Calculated properties

a free-standing (-111) film of 5 cation layers cut from monoclinic (P21/c) ZrO2, with 1 × (O added as a peroxide) on each face per 44 Å² cell; r2SCAN+rVV10 (remark: not checked against measurements); surface energy σ (mean of both faces, relative to the crystal and free O2 at 0 K) 1.4 J/m2; formation energy relative to monoclinic P21/c bulk and gas-phase O2 at 0 K 390.9 meV per cation; chemisorption energy per O from O2 as a peroxo species on the bare film (negative when favoured) 0.135 eV; unsigned vacuum potential jump ΔV_vac between opposite faces 0.00 eV; ionization energy shift with respect to the bare film (referenced to the bulk band edge, average of both faces) 0.21 eV
vacuum-separated Hf0.5Zr0.5O2 (110) slab containing 8 cation planes and constructed from the tetragonal structure (space group P42/nmc), indexed on a 3.6 × 3.6 × 5.2 Å cell, Hf and Zr in alternate planes, with 2 × (O replaced by 2 F) on each face per 26 Å² cell; one-shot HSE06 on r2SCAN+rVV10 orbitals and geometries (remark: not checked against measurements; it may have no barrier to the lower form; only metastable); surface energy σ (mean of both faces, relative to the crystal and free HF and H2O at 0 K) -1.4 J/m2; relative energy (references: monoclinic P21/c bulk, free HF and free H2O, 0 K) -163.7 meV per cation; oxygen-to-fluorine substitution energy of the bare film per O replaced by 2 F (reactant HF, byproduct H2O, negative if favorable) -2.489 eV; ionization energy shift with respect to the bare film (referenced to the bulk band edge, average of both faces) 0.24 eV
a free-standing (100) film of 8 cation layers cut from polar orthorhombic (Pmn21) HfO2, indexed on a 3.4 × 5.1 × 3.8 Å cell, bare; r2SCAN on r2SCAN+rVV10 geometries (remark: not checked against measurements); surface energy σ (mean of both faces) 1.9 J/m2; relative energy ΔE referenced to monoclinic P21/c bulk 716.1 meV per cation; total energy of the corresponding bulk phase relative to the bulk m-phase (P21/c) 125.0 meV per cation; unsigned vacuum potential jump ΔV_vac between opposite faces 0.01 eV